Task: estimate the PET-OMat-S (machine-learned potential) result for neutral Ir on the I site in IIr2La2 in #194 (30-atom supercell, referenced to the pure elements).
Answer: E_form 3.26 eV

Q: What does r2SCAN+D3(BJ) give for neutral P on the N site in AlIn2NP2 in #156 (24-atom supercell, referenced to the pure elements) (remark: doubtful: it includes the strain energy of another functional's geometry)?
A: The E_form is -0.87 eV.

Q: What does PBE+D3(BJ) give for a neutral W-on-Ta antisite in WTaS2Se2 in P-6m2 (24-atom cell, from the pure elements)?
A: The E_form is 0.56 eV.

Q: What does revTPSS give for the neutral Si self-interstitial in 6R-CaSi2 (in the calcium-rich limit, using a cell of 24 atoms) (remark: doubtful: it includes the strain energy of another functional's geometry)?
A: The E_form is 2.44 eV.

Task: estimate the PET-OMat-S (machine-learned potential) result for a neutral vacant Sn site in Nb6PbSn in #200 (32-atom supercell, referenced to the pure elements).
Answer: E_form 4.15 eV

Q: What does r²SCAN give for a neutral vacant N site (next to 3 Ti and 3 V) in CN2Ti2V in #156 (24-atom supercell, referenced to the pure elements)?
A: The E_form is 2.01 eV.

Task: estimate the GGA-PBE result for a neutral Ni vacancy in NiS in P-3m1 (36-atom cell, Ni-rich).
Answer: E_form 0.01 eV

Task: estimate the MACE-MPA-0 (machine-learned potential) result for a neutral vacant I site in rock-salt IRb in #225 (in the iodine-rich limit, using a cell of 32 atoms).
Answer: E_form 3.00 eV

Q: What does r²SCAN give for a neutral Te vacancy in Sn2S3Te in R-3m (24-atom cell, from the pure elements) (remark: doubtful: it includes the strain energy of another functional's geometry)?
A: The E_form is 0.84 eV.

Task: estimate the GGA-PBEsol result for a neutral vacant N site in rock-salt HfN (in the nitrogen-rich limit, using a cell of 32 atoms) (remark: doubtful: it includes the strain energy of another functional's geometry).
Answer: E_form 3.54 eV

Q: What does PET-OMat-S (machine-learned potential) give for a neutral vacant Au site in AuPd in #166 (biaxially strained by -0.5% in the (0001) plane ({111} in cubic notation), cell of 32 atoms, palladium-rich conditions)?
A: The E_form is 0.73 eV.

Q: What does GGA-PBE give for neutral Fe on the Si site in CoFeLa2Si2 in #115 (24-atom supercell, referenced to the pure elements)?
A: The E_form is 2.71 eV.

Task: estimate the PBE+D3(BJ) result for a neutral vacant Nb site (next to 3 S and 3 Se) in Nb2SSe3 in #156 (24-atom supercell, referenced to the pure elements).
Answer: E_form 4.87 eV

Q: What does SevenNet-0+D3(BJ) (machine-learned potential) give for a neutral vacant O site (2-fold site) in HfO8Si2Sn in #119 (36-atom supercell, referenced to the pure elements)?
A: The E_form is 6.02 eV.

Q: What does LDA give for a neutral vacant Ti site in SnTe4Ti in #10 (24-atom supercell, referenced to the pure elements)?
A: The E_form is 3.33 eV.

Task: estimate the GGA-PBEsol result for a neutral interstitial H atom in orthorhombic PtSi (in the silicon-rich limit, using a cell of 32 atoms) (remark: doubtful: it includes the strain energy of another functional's geometry).
Answer: E_form 1.34 eV